Cs2LiGa3F12 [R-3m] | r²SCAN shifted to the HSE06 gap | long-wavelength refractive index 1.46 | electronic part of the relative permittivity (εel) 2.13 | 589 nm refractive index 1.47 | Δn (long-wavelength limit) 0.011 | optical anisotropy Δn (589 nm) 0.011 | Abbe coefficient 98
Ca2CoSbO6 [P2_1/m] | r²SCAN+U | band gap pressure coefficient 4.6 meV/GPa | calculated band-gap deformation potential dE_g/d ln V -0.75 eV | calculated rate of change of the minimum vertical gap with the natural logarithm of volume -0.60 eV | normalized volume derivative of the magnetic moment, (V/M)(dM/dV) -0.01 | incompressibility K 163 GPa
ScCo2As2 [P4/nmm] | r2SCAN | ⟨V_Bader⟩(Sc) 11.4 Å³ | ⟨V_Bader⟩(Co) 12.8 Å³ | ⟨V_Bader⟩(As) 17.9 Å³
AgHg2InSe4 [I-42m] | r²SCAN+rVV10 | principal EFG component Vzz at the Ag site 2.38 ×10²¹ V/m² | silver electric field gradient (EFG) asymmetry parameter 0.00 | principal EFG component Vzz at the In site 0.11 ×10²¹ V/m² | indium electric field gradient (EFG) asymmetry parameter 0.00 | size of the In NMR quadrupolar coupling CQ 2.14 MHz | highest zero-field quadrupole resonance frequency of the In nuclei 0.356 MHz
Cd3AsI2Br [Pm] | HSE06 | calculated min. direct gap 1.86 eV | calculated fundamental gap including spin–orbit effects 1.79 eV | calculated smallest same-k valence-to-conduction gap with SOC 1.79 eV
RbCuNpS3 [Cmcm] | r2SCAN | opposite-spin valence band edge below the VBM 0.24 eV | CBM offset between the two spin channels 0.67 eV
Au4SnSb [C2/m], 121Sb Mössbauer spectroscopy | r2SCAN | Sb isomer shift relative to InSb -2.98 mm/s | eQV_zz(Sb) 1.20 mm/s | principal EFG component Vzz at the Sb site -2.73 ×10²¹ V/m² | antimony electric field gradient (EFG) asymmetry parameter 0.73
C23H22O5 [P1] | r²SCAN+rVV10 | V/N 9 A^3/atom
FrS2AtO8 [C2/m] | r2SCAN | electron band mass 0.92 m_e
double perovskite Mn2FeSbO6 | r²SCAN+U | E(VB) − E(VB−1) in the spin channel of the valence-band maximum 0.00 eV
Hf5In2 [C2/m] | r2SCAN | R(450 nm) 50 % | R(550 nm) 51 % | R(633 nm) 53 % | R(650 nm) 54 %
W3Ru [Pm-3n] | r2SCAN | imaginary part of the interband dielectric function at 0.5 eV 215 | imaginary part of the interband dielectric function at 0.75 eV 102 | imaginary part of the interband dielectric function at 1 eV 57 | imaginary part of the interband dielectric function at 1.25 eV 37 | imaginary part of the interband dielectric function at 1.5 eV 33 | imaginary part of the interband dielectric function at 2 eV 33